Within DFT (r2SCAN), BaCaHf2O6 (space group #123) is found to have a volume of 14.1 Å³/atom.